DFT results

corundum (aluminum(III) oxide), Cl-F pair (Cl_O–F_O), charge -1, spin 1/2, about C1 symmetry, nucleus: Cl with 4 Al at 2.20 to 2.43 Å and 1 F at 2.37 Å, part of the defect, 2.43 Å from the atom with the most spin
functional: r²SCAN on HSE06 geometries
remark: this charge is never the stable one; the isotropic part lacks core polarization; in a test radical the isotropic part was over 25% off the all-electron value
isotropic ³⁵Cl hyperfine coupling a: 20.8 MHz
axial ³⁵Cl hyperfine coupling b (A∥ = a + 2b): 1.44 MHz